Simulation summary

At the r2SCAN+rVV10 level, a Si dangling bond (backed by three O) near the interface of SiO2 on Si(001) (model 2) (2.6 Å into the amorphous SiO2 from interface 1, total charge 0, reaction: Si• + HF → Si-F + H) (remark: one path at one site in one model; the released atom ends up bonded, not free; the reactants have a lower arrangement; not checked against measurements) shows a forward reaction barrier of 0.23 eV.